Calculated properties

YSc$_{3}$GaN$_{5}$ in R3m by r2SCAN+rVV10 (remark: doubtful: it includes the strain energy of another functional's geometry) => energy of formation -1.79 eV/atom
Cd$_{3}$Pb$_{3}$S$_{5}$Se in P3m1 by MS2 (remark: doubtful: it includes the strain energy of another functional's geometry) => energy of formation -0.46 eV/atom
α-quartz SiO2 in P3221 by DFT (PBE) (remark: doubtful: it includes the strain energy of another functional's geometry) => energy of formation -2.76 eV/atom; vs expt.: formation enthalpy -910.94 kJ/mol (alpha, 298 K)
TiScAl$_{2}$O$_{6}$ in R3 by DFT (PBEsol) => energy of formation -3.10 eV/atom
ordered W$_{0.5}$Mo$_{0.5}$Se$_{2}$ in P$\bar{6}$m2 by DFT-LDA (remark: doubtful: it includes the strain energy of another functional's geometry) => energy of formation -0.65 eV/atom
Sn$_{3}$Se$_{2}$Te in P$\bar{3}$m1 by DFT (PBE) => energy of formation -0.39 eV/atom
HfZrNiP in Pm by DFT (PBEsol) (remark: doubtful: it includes the strain energy of another functional's geometry) => energy of formation -1.06 eV/atom
NbP in P$\bar{6}$m2 by DFT-LDA (remark: doubtful: it includes the strain energy of another functional's geometry) => energy of formation -1.09 eV/atom
In$_{2}$STe$_{2}$ in R3m by PET-MAD-S 1.6 (machine-learned potential) (remark: doubtful: it includes the strain energy of another functional's geometry) => energy of formation -0.45 eV/atom
Nb$_{3}$CrC$_{2}$N$_{2}$ in Cm by DFT (PBEsol) => energy of formation -0.64 eV/atom
Li2SbAsO6 in R-3, R-3 order with 0% unlike pairs by SCAN => energy of formation -1.80 eV/atom
Cd$_{5}$HgS$_{3}$Se$_{3}$ in P3m1 by r2SCAN meta-GGA => energy of formation -0.70 eV/atom
Mg$_{3}$La$_{3}$TlGa$_{2}$ in P$\bar{6}$ by DFT (PBE) => energy of formation -0.44 eV/atom
WMoSi4 in P2 by PET-OMat-S (machine-learned potential) => energy of formation -0.36 eV/atom
ordered Sc$_{0.75}$Ga$_{0.25}$N in Fmmm by DFT (PBEsol) => energy of formation -1.54 eV/atom
InGa$_{3}$Se$_{3}$S in P3m1 by DFT (PBE) (remark: doubtful: it includes the strain energy of another functional's geometry) => energy of formation -0.55 eV/atom